{"formula": "Ag-Sn compound Ag3Sn", "sg": "P63/mmc", "xc": "PBEsol", "density of states within about 0.2 eV of the Fermi level [states/eV per atom]": 0.271}
{"formula": "RhSeSO8", "sg": "Cm", "xc": "vdW-DF-C09", "largest spin moment on one atom [μB]": 0.502}